Calculated properties

Formula; Case; Method; Remark; Result
baddeleyite-type hafnium dioxide; Hf-site Mg, total magnetic moment 1 μB for q = +1 and 0 μB for q = 0; DD-r2SCAN; the same atoms are lower as another defect; "transition level above valence band (+1/0) 1.12 eV; transition level below conduction band (+1/0) 5.46 eV"
free-standing 1T-HfS2 ML with O2 in place of one S atom; -; dielectric-dependent range-separated hybrid r2SCAN; "the same atoms are lower as another defect; one charge is never the lowest in HSE06 (negative U); such values missed their lab check"; "transition level above valence band (+2/+1) 0.58 eV; transition level below conduction band (+2/+1) 2.47 eV; transition level relative to the vacuum level (+2/+1) -6.91 eV"